Calculated properties

Calculations on Zr on C's site in 4H-SiC (space group P63mc) (4H polytype, quasi-cubic (k) C site, charge +1, 1 unpaired electron, Zr relaxed off the site, no free-carrier scattering, 1e20 defects/cm³, averaged over directions) with PBEsol (partly with r²SCAN force constants) + T-matrix and Boltzmann transport (remark: the same calculation in r2SCAN missed its lab check on dopants that give free carriers; the defect's scattering is probably a little low; leaves out scattering by the defect's spin or reorientation; from a small supercell, whose images affect the defect strongly) yield a lattice thermal conductivity κ_L at 300 K including only the force-constant perturbation of the defect of 185 W/(m K).

Calculations on a Cr(Zn) center in ZnInGaO4 (space group R3m) (ordered model, charge +2, 2 unpaired electrons, no free-carrier scattering, averaged over directions) with r²SCAN + T-matrix and Boltzmann transport (remark: this method missed its lab check on dopants that give free carriers; the defect's scattering is probably a little low; leaves out scattering by the defect's spin or reorientation; the real, disordered material conducts heat much less well) yield a lattice thermal conductivity at 300 K for a defect concentration of 1 × 10¹⁷ cm⁻³ of 24.8 W/(m K), a κ_lat(300 K) at a defect concentration of 1×10¹⁸ cm⁻³ of 24.7 W/(m K), a 300 K lattice thermal conductivity at a defect density of 1E19 cm-3 of 24.2 W/(m K), a k_ph (300 K, defect conc. 1e20 cm⁻³) of 21.0 W/(m K) and a κ_L at 300 K with 1 × 10²¹ defects/cm³ of 13.1 W/(m K).

With r²SCAN + T-matrix and Boltzmann transport, we obtain for a Sr(Al) center in AlN (charge -1, no free-carrier scattering, 1e20 defects/cm³, averaged over directions) (remark: this method missed its lab check on dopants that give free carriers; the defect's scattering is probably a little low) a lattice thermal conductivity κ_L at 300 K including only the force-constant perturbation of the defect of 143 W/(m K).

Calculations on a Zn(i) center in cubic diamond (C) (charge -1, 1 unpaired electron, no free-carrier scattering, 1e20 defects/cm³) with PBEsol (partly with r²SCAN force constants) + T-matrix and Boltzmann transport (remark: the same calculation in r2SCAN missed its lab check on dopants that give free carriers; leaves out scattering by the defect's spin or reorientation; from a small supercell, whose images affect the defect strongly) yield a k_L (T = 300 K, boundary scattering length 20 nm) of 58.5 W/(m K), a k_L (T = 300 K, boundary scattering length 100 nm) of 139 W/(m K) and a k_L (T = 300 K, boundary scattering length 1000 nm) of 237 W/(m K).